DFT results

intermetallic Fe2PtPd (No. 123), +1.6% biaxial strain parallel to (001); HISS (remark: doubtful: it relaxed to a cell whose proportions differ from the given one's by over 8%); lowest optical phonon at the zone centre (negative if imaginary): 124.0 cm⁻¹
intermetallic Mn2Co (No. 164); PBEsol (remark: doubtful); density of states within about 0.2 eV of the Fermi level: 0.931 states/eV per atom; spin polarisation near the Fermi level: 57.40 %; shear modulus (Hill average): 101.7 GPa; Young's modulus (Hill average): 259.0 GPa; elastic constant C11: 346.3 GPa; elastic constant C12: 126.5 GPa
rubidium lithium fluoride RbLi2F3 (No. 139); PBEsol; bulk modulus: 50 GPa
Rb3BrI2 (P-3m1); BLYP; volume: 51.6 Å³/atom
intermetallic Co4Ni (No. 71); WC; density of states within about 0.2 eV of the Fermi level: 1.143 states/eV per atom; spin polarisation near the Fermi level: -73.05 %; largest spin moment on one atom: 1.709 μB
scandium titanium boride Sc2TiB6 (No. 191); PET-OMAD-S (machine-learned potential); energy of formation: -0.97 eV/atom
Mg4TeO7 (No. 146); r2SCAN (remark: doubtful); mean electron mass: 1.89 m_e
zirconium molybdenum sulfide ZrMoS4 (No. 6), biaxially strained by +3% in the (001) plane, cell otherwise fixed; GFN1-xTB (tight binding) (remark: doubtful: it relaxed to a cell whose proportions differ from the given one's by over 8%); calculated band gap: 0.07 eV